Relaxed structures from a DFT study of interstitial Cu at the Al core of the 30° Shockley partial in AlSb (F-43m)

They can include metastable forms and reference structures, such as a clean host or a free molecule. Learned potentials proposed many of the starting structures, and made any amorphous part.

The defect in the dipole's cell (Al288CuSb288, charge +1), relaxed in r2SCAN:
577
Lattice="23.3494 -21.4254 1.0394 22.1577 21.4254 -0.9375 0 0 17.4789" pbc="T T T"
Sb 13.612 10.248 -0.398
Al 16.154 11.13 -0.262
Al 31.29 11.145 -0.332
Sb 18.729 6.685 -0.213
Sb 26.306 6.672 -0.183
Al 21.257 7.565 -0.178
Al 28.818 7.556 -0.243
Sb 21.229 10.238 -0.191
Sb 28.789 10.226 -0.244
Al 23.753 11.124 -0.187
Sb 16.184 13.812 -0.233
Al 18.725 14.696 -0.155
Al 26.272 14.689 -0.181
Al 18.8 4.013 -0.141
Al 26.382 4.003 -0.123
Sb 23.754 13.799 -0.147
Sb 18.794 17.372 -0.06
Sb 26.298 17.364 -0.096
Al 23.997 0.435 0.037
Al 16.573 0.458 0.046
Al 21.332 18.282 -0.036
Sb 14.118 -0.488 0.135
Al 14.142 -3.169 0.298
Al 29.27 -3.126 0.259
Sb 31.911 -7.567 0.425
Al 11.685 -6.866 0.499
Al 34.448 -6.643 0.535
Sb 11.712 -4.237 0.507
Sb 34.488 -3.935 0.462
Sb 9.134 -7.627 0.64
Al 6.643 -3.149 0.771
Al 37.049 -3.07 0.921
Sb 6.696 -0.457 0.932
Al 4.248 0.486 1.045
Sb 44.9 -0.463 1.167
Al 42.402 0.447 1.236
Sb 4.609 3.142 1.321
Sb 37.201 -0.409 1.375
Al 7.177 4.011 1.395
Sb 7.238 6.69 1.496
Al 37.587 4.088 1.63
Sb 37.622 6.747 1.658
Al 9.789 7.545 1.703
Sb 12.44 3.073 1.825
Sb 35.078 3.258 1.807
Al 32.579 7.637 1.815
Sb 32.566 10.292 1.831
Al 12.345 11.162 1.765
Sb 14.911 6.682 1.868
Sb 30.097 6.67 1.927
Sb 17.429 10.247 1.936
Al 27.528 11.115 1.949
Sb 10.436 -0.669 1.996
Al 14.968 4.005 1.951
Sb 22.524 6.672 2.014
Al 17.447 7.569 1.959
Al 25.043 7.559 2.004
Sb 25.011 10.231 1.993
Al 19.963 11.13 1.992
Sb 19.978 13.806 2.033
Sb 27.52 13.786 1.985
Al 22.506 14.698 2.049
Sb 32.748 -0.468 2.118
Sb 20.076 3.115 2.066
Sb 27.661 3.104 2.058
Al 22.597 4.001 2.078
Al 30.167 3.997 2.05
Sb 22.56 17.374 2.143
Al 25.083 18.281 2.117
Sb 25.3 -0.461 2.215
Al 20.236 0.447 2.242
Al 27.807 0.433 2.182
Sb 17.73 -0.449 2.291
Al 12.821 0.448 2.252
Sb 20.408 -18.299 2.402
Al 22.927 -17.39 2.361
Sb 22.993 -14.714 2.442
Al 22.991 -6.688 2.449
Sb 22.928 -4.015 2.375
Al 17.878 -3.122 2.403
Al 25.449 -3.131 2.382
Al 17.978 -13.801 2.507
Al 25.521 -13.824 2.452
Sb 17.978 -11.132 2.533
Sb 25.546 -11.147 2.483
Al 28.079 -10.264 2.531
Al 20.496 -10.247 2.484
Sb 20.471 -7.574 2.465
Sb 28.071 -7.585 2.502
Al 15.422 -6.704 2.549
Sb 15.377 -4.03 2.498
Sb 30.561 -4.018 2.485
Al 30.604 -6.697 2.585
Al 10.399 -3.283 2.619
Al 33.087 -3.094 2.555
Al 35.059 0.712 2.613
Sb 33.166 -11.183 2.692
Al 12.938 -10.284 2.675
Sb 12.922 -7.623 2.709
Sb 35.721 -7.566 2.751
Al 7.872 -6.754 2.84
Sb 7.885 -4.091 2.905
Al 38.269 -6.707 2.984
Al 8.161 0.457 3.001
Sb 38.333 -4.027 3.082
Al 40.894 -3.145 3.175
Sb 3.079 -0.462 3.238
Al 0.587 0.458 3.303
Sb 41.154 -0.475 3.402
Al 38.661 0.4 3.512
Sb 8.501 3.082 3.563
Sb 38.806 3.101 3.76
Al 11.078 3.91 3.943
Sb 11.075 6.614 3.917
Al 36.37 7.618 3.863
Al 33.873 4.185 4.008
Sb 33.832 6.821 3.992
Al 13.609 7.55 4.03
Sb 13.613 10.245 3.975
Al 31.305 11.146 4.036
Al 28.83 7.565 4.12
Sb 28.797 10.237 4.12
Al 16.152 11.135 4.111
Sb 16.174 13.819 4.145
Sb 16.255 3.113 4.177
Sb 31.443 3.093 4.194
Al 18.79 4.002 4.232
Al 26.387 4 4.241
Sb 18.722 6.677 4.158
Sb 26.317 6.672 4.182
Al 21.252 7.562 4.192
Sb 21.229 10.237 4.177
Al 23.754 11.127 4.182
Sb 23.766 13.804 4.221
Al 18.715 14.698 4.221
Al 26.287 14.697 4.187
Al 31.515 0.396 4.326
Sb 23.877 3.108 4.268
Sb 18.774 17.375 4.324
Sb 26.341 17.376 4.27
Al 21.31 18.281 4.342
Sb 21.535 -0.454 4.414
Sb 29.016 -0.467 4.406
Al 16.407 0.45 4.443
Al 24.037 0.438 4.392
Sb 24.167 -18.29 4.541
Al 19.151 -17.396 4.6
Al 26.704 -17.386 4.554
Sb 26.78 -14.71 4.641
Al 21.734 -13.821 4.635
Sb 24.257 -7.581 4.643
Sb 19.15 -4.018 4.584
Sb 26.727 -4.027 4.59
Al 21.66 -3.125 4.551
Al 29.25 -3.13 4.634
Sb 13.878 -0.469 4.562
Sb 19.215 -14.718 4.674
Al 29.32 -13.826 4.71
Sb 21.751 -11.144 4.666
Sb 29.359 -11.143 4.73
Al 16.723 -10.251 4.73
Al 24.275 -10.257 4.664
Sb 16.698 -7.583 4.718
Al 19.21 -6.69 4.652
Al 26.786 -6.701 4.672
Al 14.099 -3.139 4.673
Sb 14.216 -11.155 4.827
Sb 31.916 -7.561 4.794
Sb 34.486 -3.914 4.793
Al 31.899 -10.257 4.851
Al 11.626 -6.693 4.876
Al 34.451 -6.622 4.896
Sb 11.591 -3.997 4.891
Sb 9.129 -7.613 5.01
Al 6.708 -3.155 5.136
Sb 6.974 -0.473 5.241
Al 35.114 0.719 5.233
Al 37.069 -3.1 5.265
Al 4.444 0.455 5.376
Sb 44.819 -0.462 5.564
Al 42.322 0.45 5.644
Sb 37.426 -0.472 5.719
Sb 4.639 3.127 5.681
Al 7.196 4.002 5.745
Sb 7.248 6.684 5.853
Al 37.613 4.088 5.962
Sb 37.632 6.747 6.024
Sb 35.123 3.235 6.129
Al 9.795 7.546 6.065
Al 12.344 11.171 6.133
Sb 12.399 3.047 6.218
Sb 14.899 6.663 6.243
Al 32.576 7.636 6.201
Sb 32.565 10.291 6.21
Al 14.945 3.98 6.33
Al 30.14 4.012 6.341
Sb 30.087 6.685 6.3
Al 17.437 7.558 6.329
Sb 17.426 10.238 6.304
Al 27.528 11.109 6.317
Sb 20.082 3.115 6.432
Sb 27.641 3.106 6.432
Al 22.602 4 6.443
Sb 22.527 6.672 6.381
Al 25.046 7.557 6.367
Sb 25.011 10.228 6.361
Al 19.961 11.124 6.36
Sb 19.982 13.801 6.398
Sb 27.515 13.779 6.36
Al 22.509 14.697 6.414
Sb 32.961 -0.401 6.464
Sb 22.568 17.373 6.501
Al 25.091 18.286 6.471
Sb 17.76 -0.456 6.591
Sb 25.267 -0.464 6.607
Al 20.258 0.447 6.573
Al 27.764 0.434 6.575
Al 22.91 -17.388 6.734
Sb 20.385 -18.296 6.773
Sb 22.987 -14.713 6.813
Al 25.515 -13.816 6.824
Sb 20.468 -7.574 6.842
Al 22.988 -6.69 6.823
Sb 15.38 -4.037 6.839
Sb 22.923 -4.018 6.752
Sb 30.588 -3.993 6.846
Al 17.88 -3.126 6.757
Al 25.442 -3.133 6.755
Al 12.665 0.429 6.805
Al 17.983 -13.798 6.873
Sb 17.98 -11.13 6.907
Sb 25.547 -11.139 6.853
Al 28.081 -10.255 6.903
Al 20.497 -10.246 6.857
Sb 28.081 -7.574 6.871
Al 15.427 -6.709 6.904
Al 33.12 -3.05 6.897
Al 12.935 -10.287 7.009
Sb 12.925 -7.628 7.004
Al 30.616 -6.678 6.951
Sb 33.167 -11.182 7.059
Sb 35.712 -7.556 7.118
Al 7.866 -6.763 7.219
Al 10.374 -3.279 7.194
Sb 7.863 -4.104 7.311
Al 38.259 -6.697 7.365
Sb 38.305 -4.014 7.475
Sb 3.123 -0.454 7.53
Al 40.866 -3.134 7.557
Al 0.625 0.459 7.619
Al 8.002 0.486 7.557
Sb 10.369 -0.662 7.809
Sb 41.051 -0.456 7.825
Al 38.547 0.477 7.969
Sb 8.463 3.114 7.954
Sb 38.789 3.15 8.142
Al 36.364 7.624 8.223
Al 11.056 3.926 8.325
Al 33.861 4.069 8.33
Sb 11.065 6.625 8.29
Sb 33.853 6.737 8.345
Sb 13.612 10.249 8.341
Al 13.604 7.554 8.399
Al 31.29 11.146 8.403
Sb 16.277 3.114 8.543
Sb 31.39 3.135 8.526
Sb 18.729 6.684 8.526
Al 28.818 7.56 8.491
Sb 21.229 10.238 8.547
Sb 28.788 10.229 8.493
Al 16.154 11.131 8.478
Sb 16.183 13.814 8.509
Al 31.596 0.473 8.595
Sb 23.866 3.105 8.643
Al 18.8 4.013 8.597
Al 26.377 4 8.611
Sb 26.306 6.67 8.554
Al 21.258 7.564 8.56
Al 23.753 11.124 8.551
Sb 23.755 13.798 8.592
Al 18.723 14.697 8.584
Al 26.272 14.689 8.557
Sb 26.299 17.364 8.642
Sb 29.093 -0.454 8.736
Sb 18.791 17.374 8.679
Al 21.33 18.283 8.704
Sb 21.485 -0.453 8.795
Al 23.994 0.434 8.773
Al 16.573 0.457 8.785
Sb 24.175 -18.29 8.9
Al 26.712 -17.388 8.909
Al 21.646 -3.124 8.923
Sb 14.118 -0.488 8.874
Al 19.15 -17.39 8.979
Sb 19.215 -14.713 9.046
Sb 26.785 -14.712 9.001
Al 21.734 -13.819 9.007
Sb 21.755 -11.143 9.036
Al 24.279 -10.254 9.035
Sb 24.265 -7.578 9.012
Al 19.196 -6.687 9.024
Al 26.793 -6.693 9.039
Sb 19.133 -4.014 8.957
Sb 26.738 -4.017 8.955
Al 14.142 -3.169 9.038
Al 29.265 -3.121 8.99
Al 29.327 -13.837 9.073
Sb 29.36 -11.151 9.097
Al 16.71 -10.251 9.099
Sb 16.681 -7.579 9.092
Sb 14.192 -11.134 9.195
Al 31.898 -10.26 9.218
Sb 31.911 -7.564 9.162
Al 11.685 -6.867 9.239
Sb 11.712 -4.237 9.247
Sb 34.464 -3.913 9.164
Al 34.443 -6.62 9.267
Sb 9.135 -7.627 9.379
Al 6.643 -3.149 9.511
Al 37.023 -3.066 9.656
Sb 6.697 -0.456 9.671
Al 4.248 0.486 9.784
Sb 44.895 -0.462 9.908
Al 42.395 0.447 9.976
Sb 37.188 -0.402 10.119
Sb 4.609 3.143 10.06
Al 7.178 4.011 10.134
Sb 7.238 6.691 10.235
Al 37.585 4.091 10.356
Sb 37.623 6.749 10.39
Al 9.79 7.546 10.442
Sb 35.074 3.271 10.531
Al 32.579 7.634 10.526
Al 12.344 11.168 10.502
Sb 12.441 3.074 10.565
Sb 14.911 6.682 10.607
Sb 32.566 10.29 10.564
Sb 10.437 -0.669 10.735
Al 14.969 4.005 10.691
Al 30.141 4.015 10.718
Sb 30.09 6.687 10.668
Al 17.447 7.569 10.698
Al 25.042 7.56 10.739
Sb 17.43 10.246 10.675
Sb 25.011 10.231 10.732
Al 19.963 11.129 10.731
Al 27.527 11.117 10.686
Sb 27.52 13.787 10.724
Sb 32.739 -0.461 10.834
Sb 20.074 3.115 10.805
Sb 27.644 3.108 10.8
Al 22.595 4 10.816
Sb 22.524 6.672 10.753
Sb 19.979 13.806 10.771
Al 22.507 14.698 10.788
Al 27.798 0.436 10.902
Sb 22.561 17.374 10.881
Al 25.084 18.281 10.855
Sb 17.73 -0.45 11.03
Sb 25.293 -0.461 10.952
Al 12.821 0.448 10.992
Al 20.235 0.447 10.981
Sb 20.402 -18.298 11.137
Al 22.923 -17.39 11.1
Sb 22.929 -4.015 11.115
Al 17.878 -3.122 11.143
Al 25.449 -3.131 11.12
Sb 22.992 -14.714 11.181
Al 17.978 -13.8 11.243
Al 25.521 -13.824 11.192
Sb 25.546 -11.147 11.222
Al 20.496 -10.246 11.223
Sb 20.471 -7.574 11.205
Sb 28.071 -7.584 11.24
Al 22.991 -6.689 11.188
Sb 15.377 -4.031 11.238
Sb 30.561 -4.016 11.217
Sb 17.979 -11.131 11.271
Al 28.079 -10.263 11.27
Al 15.421 -6.705 11.289
Al 30.604 -6.695 11.321
Al 33.084 -3.087 11.275
Al 35.037 0.737 11.33
Sb 33.166 -11.181 11.43
Al 12.937 -10.286 11.413
Sb 12.922 -7.625 11.449
Al 10.4 -3.283 11.358
Sb 35.718 -7.558 11.482
Al 7.872 -6.753 11.577
Sb 7.885 -4.09 11.643
Al 38.266 -6.7 11.723
Al 8.162 0.457 11.74
Sb 38.323 -4.018 11.816
Al 40.889 -3.146 11.912
Sb 3.08 -0.462 11.977
Al 0.588 0.458 12.04
Sb 41.145 -0.475 12.144
Al 38.649 0.396 12.255
Sb 8.502 3.083 12.302
Sb 38.806 3.098 12.487
Al 36.371 7.613 12.593
Al 11.079 3.91 12.682
Al 33.831 4.209 12.688
Sb 11.075 6.614 12.656
Sb 33.824 6.84 12.72
Sb 13.613 10.247 12.712
Al 13.609 7.551 12.768
Al 16.152 11.135 12.849
Al 31.304 11.148 12.768
Sb 16.256 3.113 12.917
Sb 31.411 3.118 12.896
Sb 18.723 6.676 12.898
Sb 26.314 6.676 12.921
Al 21.253 7.561 12.932
Al 28.823 7.576 12.855
Sb 21.23 10.236 12.917
Sb 28.795 10.245 12.861
Al 23.755 11.127 12.921
Sb 16.175 13.82 12.881
Al 26.287 14.696 12.927
Al 31.478 0.431 12.998
Sb 23.871 3.109 13.01
Al 18.791 4.002 12.972
Al 26.378 4.004 12.977
Sb 23.766 13.803 12.96
Al 18.716 14.697 12.959
Sb 26.342 17.376 13.009
Sb 29 -0.466 13.135
Al 24.034 0.439 13.129
Sb 18.775 17.373 13.059
Al 21.311 18.28 13.079
Sb 21.533 -0.454 13.154
Al 16.407 0.45 13.183
Sb 24.166 -18.29 13.279
Al 19.154 -17.396 13.338
Al 26.703 -17.385 13.293
Sb 19.15 -4.019 13.324
Sb 26.731 -4.025 13.33
Al 21.66 -3.125 13.29
Sb 13.878 -0.469 13.301
Sb 19.215 -14.717 13.412
Sb 26.781 -14.709 13.381
Al 21.735 -13.821 13.374
Al 29.321 -13.826 13.449
Sb 21.751 -11.144 13.405
Al 24.276 -10.256 13.403
Sb 24.258 -7.58 13.383
Al 19.21 -6.69 13.392
Al 26.788 -6.7 13.411
Al 14.099 -3.138 13.412
Al 29.256 -3.129 13.365
Sb 29.359 -11.142 13.469
Al 16.723 -10.252 13.468
Sb 16.698 -7.584 13.458
Sb 31.917 -7.561 13.531
Sb 34.487 -3.912 13.525
Sb 14.216 -11.159 13.566
Al 31.9 -10.257 13.59
Al 11.626 -6.693 13.615
Al 34.452 -6.625 13.633
Sb 11.591 -3.997 13.63
Sb 9.128 -7.612 13.747
Al 6.708 -3.155 13.875
Al 37.068 -3.094 14.007
Sb 6.975 -0.473 13.98
Al 35.097 0.738 13.952
Al 4.446 0.455 14.115
Sb 44.821 -0.463 14.302
Al 42.326 0.449 14.38
Sb 4.64 3.127 14.419
Sb 37.404 -0.457 14.471
Al 7.196 4.002 14.484
Sb 7.249 6.684 14.592
Al 37.687 4.076 14.724
Sb 35.133 3.325 14.827
Sb 37.627 6.737 14.762
Al 9.796 7.546 14.804
Al 32.564 7.65 14.923
Sb 32.562 10.302 14.948
Al 12.345 11.168 14.871
Sb 12.399 3.047 14.957
Sb 14.898 6.663 14.981
Sb 30.08 6.694 15.037
Sb 17.426 10.238 15.042
Sb 32.907 -0.49 15.126
Al 14.945 3.98 15.07
Al 30.131 4.024 15.051
Sb 22.527 6.672 15.122
Al 17.437 7.558 15.068
Al 25.045 7.558 15.107
Sb 25.01 10.229 15.102
Al 19.961 11.123 15.099
Al 27.527 11.111 15.06
Sb 19.982 13.8 15.136
Sb 27.515 13.78 15.101
Sb 20.082 3.116 15.173
Sb 27.638 3.113 15.171
Al 22.602 4.001 15.187
Al 22.51 14.696 15.153
Sb 22.569 17.373 15.24
Al 25.092 18.286 15.21
Sb 17.76 -0.455 15.332
Sb 25.263 -0.463 15.345
Al 20.259 0.447 15.314
Al 27.756 0.442 15.304
Sb 20.387 -18.297 15.511
Al 22.913 -17.388 15.473
Sb 22.924 -4.017 15.491
Al 17.88 -3.126 15.497
Al 25.444 -3.133 15.494
Al 12.665 0.429 15.544
Sb 22.988 -14.712 15.552
Al 17.983 -13.802 15.611
Al 25.516 -13.815 15.564
Sb 17.978 -11.133 15.646
Sb 25.548 -11.138 15.592
Al 28.083 -10.254 15.643
Al 20.496 -10.248 15.596
Sb 20.468 -7.575 15.581
Sb 28.082 -7.572 15.61
Al 15.427 -6.709 15.643
Al 22.988 -6.691 15.562
Sb 15.38 -4.036 15.578
Sb 30.592 -3.991 15.588
Al 12.937 -10.287 15.747
Sb 12.925 -7.627 15.743
Al 30.62 -6.682 15.691
Al 33.155 -3.144 15.686
Sb 33.168 -11.182 15.798
Sb 35.715 -7.558 15.856
Al 10.373 -3.279 15.933
Al 7.866 -6.764 15.958
Al 38.262 -6.698 16.102
Sb 7.863 -4.105 16.051
Cu 33.489 1.793 16.148
Sb 38.311 -4.014 16.21
Al 40.874 -3.138 16.294
Sb 3.125 -0.454 16.269
Al 8.001 0.486 16.296
Al 0.628 0.459 16.357
Sb 10.369 -0.662 16.549
Sb 41.062 -0.461 16.561
Al 38.56 0.464 16.713
Sb 8.463 3.113 16.694
Sb 38.808 3.134 16.91
Sb 11.065 6.625 17.029
Al 36.378 7.629 16.967
Al 11.056 3.926 17.065
Al 33.879 4.151 17.123
Sb 33.846 6.793 17.083
Al 13.605 7.553 17.138
Sb 16.276 3.114 17.283
Sb 31.384 3.142 17.254
Al 31.582 0.423 17.365
Sb 23.872 3.106 17.385
Sb 21.487 -0.452 17.536
Sb 29.074 -0.456 17.469
Sb 24.176 -18.29 17.638
Al 26.713 -17.389 17.648
Al 19.165 -17.389 17.721
Sb 26.785 -14.713 17.74
Al 21.735 -13.819 17.747
Sb 19.133 -4.013 17.696
Sb 26.741 -4.016 17.695
Al 21.646 -3.123 17.662
Sb 19.214 -14.713 17.786
Al 29.327 -13.838 17.812
Sb 29.359 -11.152 17.836
Sb 21.755 -11.143 17.776
Al 24.28 -10.253 17.775
Al 16.713 -10.249 17.839
Sb 16.682 -7.578 17.831
Sb 24.266 -7.577 17.752
Al 19.197 -6.686 17.764
Al 26.794 -6.693 17.78
Sb 14.194 -11.13 17.934
Al 31.899 -10.264 17.958
